{"formula": "trigonal KCaYCl6", "sg": "P-31c, No. 163", "xc": "r2SCAN+rVV10", "electron mass (in the ab plane) [m_e]": 3.4, "electron mass (along c) [m_e]": 13}
{"formula": "CsKPaF6", "sg": "P-31c", "xc": "r2SCAN", "electron mass (in the ab plane) [m_e]": 0.85, "electron mass (along c) [m_e]": 0.73}
{"formula": "rhombohedral Y4Ti3SnO14", "sg": "R-3m, No. 166", "xc": "r2SCAN", "electron mass (in the ab plane) [m_e]": 1.6, "electron mass (along c) [m_e]": 7.2}
{"formula": "ZnGaAlTeSe3", "sg": "P1", "xc": "r2SCAN+rVV10", "electron mass (at 7° from [11−1]) [m_e]": 0.22, "electron mass (at 8° from [1−10]) [m_e]": 0.28, "electron mass (at 11° from [111]) [m_e]": 0.34}